First-principles data

[AlF(H2O)5]2+ (solvent: water), octahedral, singlet by B3LYP-D4/C-PCM with no outer waters → highest harmonic frequency 3807 1/cm
aqueous-phase [Zn(C3H3O4)(H2O)5]+, octahedral, singlet, ligand bound by 1 carboxyl O, protonated at carboxyl O; ligand, in any protonation state: malonate by B3LYP-D4/C-PCM with no outer waters → highest harmonic frequency 3828 1/cm
[VO2F2]- (solvent: water), tetrahedral, singlet by B3LYP-D4/C-PCM with no outer waters → highest harmonic frequency 1008 1/cm
aqueous-phase [GaCl(OH)(H2O)4]+, octahedral, singlet by B3LYP-D4/C-PCM with no outer waters → highest harmonic frequency 3815 1/cm
aqueous-phase [Ca(NO3)(H2O)6]+, distorted dodecahedral, singlet, ligand bound by 2 O; ligand, in any protonation state: nitrate by B3LYP-D4/C-PCM with no outer waters → highest harmonic frequency 3850 1/cm
aqueous [Ru(HO2)(H2O)5]³⁺, octahedral, triplet, ligand bound by 1 O, protonated at O; ligand, in any protonation state: peroxide by B3LYP-D4/C-PCM with no outer waters (remark: a structure keeps a stray imaginary mode; a ligand is largely a radical, so the oxidation state is only formal) → highest harmonic frequency 3770 1/cm
[Cu(OH)3(H2O)] (solvent: water), square planar, singlet by B3LYP-D4/C-PCM with no outer waters → highest harmonic frequency 3788 1/cm
[WO(C6H4O2)(C6H5O2)(OH)] (solvent: water), distorted octahedral, singlet, ligand bound by 3 phenolic O and 1 phenolic OH, protonated at coordinated phenolic O; ligand, in any protonation state: catecholate by B3LYP-D4/C-PCM with no outer waters → highest harmonic frequency 3765 1/cm
[Mn(NH3)(H2O)6]2+ (solvent: water), pentagonal bipyramidal, sextet by B3LYP-D4/C-PCM with no outer waters → highest harmonic frequency 3844 1/cm
aqueous [Cu(HO2)(H2O)4]⁺, square pyramidal, doublet, ligand bound by 1 O, protonated at O; ligand, in any protonation state: peroxide by B3LYP-D4/C-PCM with no outer waters → highest harmonic frequency 3836 1/cm
aqueous-phase [Ni(C4H5O6)(H2O)4]+, octahedral, triplet, ligand bound by 1 alcohol OH and 1 carboxyl O, protonated at alcohol O, carboxyl O and coordinated alcohol O; ligand, in any protonation state: L-tartrate by B3LYP-D4/C-PCM with no outer waters → highest harmonic frequency 3824 1/cm
[AgCl(OH)]- (solvent: water), linear, singlet by B3LYP-D4/C-PCM with no outer waters → highest harmonic frequency 3797 1/cm
aqueous-phase [Cu(C3H3NS)(H2O)3]+, distorted tetrahedral, singlet, ligand bound by 1 ring N; ligand, in any protonation state: thiazole by B3LYP-D4/C-PCM with no outer waters → highest harmonic frequency 3840 1/cm
aqueous-phase [Mn(C2H4NO2)(H2O)4]+, octahedral, sextet, ligand bound by 1 amine N and 1 carboxyl O; ligand, in any protonation state: glycinate by B3LYP-D4/C-PCM with no outer waters → highest harmonic frequency 3834 1/cm
aqueous [TiO(C2F3O2)(OH)(H2O)3], distorted octahedral, singlet, ligand bound by 1 carboxyl O; ligand, in any protonation state: trifluoroacetate by B3LYP-D4/C-PCM with no outer waters → highest harmonic frequency 3843 1/cm
[Ce(HO2)2(OH)(H2O)4] (solvent: water), roughly square antiprismatic, doublet, ligand bound by 2 O and 1 OH, protonated at O and coordinated O; ligand, in any protonation state: peroxide by B3LYP-D4/C-PCM with no outer waters → highest harmonic frequency 3847 1/cm
aqueous-phase [Co(HSO4)(H2O)5]+, octahedral, quartet, ligand bound by 1 sulfuryl O, protonated at sulfuryl O; ligand, in any protonation state: sulfate by B3LYP-D4/C-PCM with no outer waters → highest harmonic frequency 3826 1/cm
aqueous [RuF4(OH)(H2O)]⁻, octahedral, triplet by B3LYP-D4/C-PCM with no outer waters → highest harmonic frequency 3796 1/cm
[TiBr(OH)3(H2O)2] (solvent: water), distorted octahedral, singlet by B3LYP-D4/C-PCM with no outer waters → highest harmonic frequency 3813 1/cm
aqueous C5H10NO4⁺, singlet, protonated at amine N and carboxyl O ×2; ligand, in any protonation state: L-glutamate by B3LYP-D4/C-PCM with no outer waters → highest harmonic frequency 3690 1/cm
aqueous-phase [La(C2H6O7P2)(H2O)6]+, square antiprismatic, singlet, ligand bound by 2 phosphoryl O, protonated at alcohol O and phosphoryl O ×2; ligand, in any protonation state: 1-hydroxyethane-1,1-diphosphonate by B3LYP-D4/C-PCM with no outer waters → highest harmonic frequency 3839 1/cm
[Hf(SO4)2(H2O)4] (solvent: water), dodecahedral, singlet, ligand bound by 4 sulfuryl O; ligand, in any protonation state: sulfate by B3LYP-D4/C-PCM with no outer waters → highest harmonic frequency 3817 1/cm
aqueous C4H16N3³⁺, singlet, protonated at amine N ×3; ligand, in any protonation state: diethylenetriamine by B3LYP-D4/C-PCM with no outer waters → highest harmonic frequency 3484 1/cm
aqueous [FeCl2(H2O)4], octahedral, quintet by B3LYP-D4/C-PCM with no outer waters → highest harmonic frequency 3825 1/cm